| compound | symmetry | theory | result |
|---|---|---|---|
| MgO3Se | Pnma, No. 62 | DFT (r2SCAN) | elastic constant C11 169 GPa; elastic constant C12 43.8 GPa; elastic constant C13 56.0 GPa; elastic constant C22 154 GPa; elastic constant C23 71.9 GPa; elastic constant C33 183 GPa |
| GeMnNiRh | I-4m2, No. 119 | DFT (r2SCAN) | average Bader volume of Mn 10.1 Å3; average Bader volume of Ni 11.7 Å3; average Bader volume of Rh 16.2 Å3; average Bader volume of Ge 13.7 Å3 |